DFT results

Compound & Space group & System & Method & Calculated bandgap energy [eV] \\
\hline
LaYAg2 & P4/mmm & - & DFT-HSE06 & 0.00 \\
tetragonal CsRb₄Br₅ & I4/mmm, No. 139 & - & HISS+SOC & 5.67 \\
(010)-oriented monoclinic TiVO₄ surface & P2₁/m, No. 11 & 3.7 Å thin film & HISS & 3.46 \\
orthorhombic Ca₂Ti₂S₃O₃ & Fmm2, No. 42 & - & evGW0@r2SCAN & 2.52 \\